DFT results

1. amorphous In-Ga mixed oxide with a molar In-to-Ga ratio of 1:2, O atom (bonded to 1 In and 2 Ga; 3.37 Å from the defect) at an O vacancy holding two H (charge 0; as two H on metals; the missing O was bonded to 1 In and 2 Ga; nearest metals Ga at 1.9 Å, In at 2.4 Å, In at 3.1 Å, Ga at 3.3 Å and Ga at 3.4 Å): DFT-r2SCAN (remark: not checked against measurements; a learned potential made the glass; includes a lasting rearrangement of the glass; with the core hole its sign may differ) O 1s binding energy shift in the initial-state approximation, relative to the O mean in the pristine film -0.92 eV, initial-state O 1s core-level binding energy shift relative to the same atom in the defect-free structure -0.03 eV
2. Ga<sub>2</sub>O<sub>3</sub> with an amorphous structure, O atom (bonded to 3 Ga; 2.95 Å from the defect) at interstitial H (charge -1; as H on metal; nearest metals Ga at 1.5 Å, Ga at 3.0 Å, Ga at 3.1 Å, Ga at 3.1 Å and Ga at 3.2 Å): DFT-r2SCAN (remark: not checked against measurements; a learned potential made the glass; usually not the lowest form at this charge; without the cell's charged background, about 0.2 eV higher per unit of positive charge; with the core hole its sign may differ) O 1s binding energy shift in the initial-state approximation, relative to the O mean in the pristine film -0.17 eV, initial-state O 1s core-level binding energy shift relative to the same atom in the defect-free structure -0.22 eV
3. amorphous InGaZnO4, O atom (bonded to 1 In, 1 Ga and 1 Zn; 3.35 Å from the defect) at an O vacancy holding one H (charge +1; as H on metal; the missing O was bonded to 1 In, 2 Ga and 1 Zn; nearest metals Ga at 1.9 Å, Zn at 2.1 Å, In at 2.3 Å, Ga at 2.5 Å and Ga at 2.9 Å): DFT-r2SCAN (remark: not checked against measurements; a learned potential made the glass; without the cell's charged background, about 0.2 eV higher per unit of positive charge; with the core hole its sign may differ) O 1s binding energy shift in the initial-state approximation, relative to the O mean in the pristine film -0.11 eV, initial-state O 1s core-level binding energy shift relative to the same atom in the defect-free structure 0.10 eV
4. a-InGaZnO (In:Ga:Zn = 4:1:1), O atom (bonded to 2 In and 1 Zn; to 3 In and 1 Zn without the defect; 3.65 Å from the defect) at interstitial H (charge -1; as a hydroxyl; nearest metals Ga at 2.4 Å, In at 2.6 Å, In at 2.7 Å, In at 2.8 Å and In at 3.2 Å): DFT-r2SCAN (remark: not checked against measurements; a learned potential made the glass; metals trap two of the electrons, and in HSE06 such forms are almost never as stable as charge +1; includes a lasting rearrangement of the glass; without the cell's charged background, about 0.2 eV higher per unit of positive charge; with the core hole its sign may differ) O 1s binding energy shift in the initial-state approximation, relative to the O mean in the pristine film -1.03 eV, initial-state O 1s core-level binding energy shift relative to the same atom in the defect-free structure -1.26 eV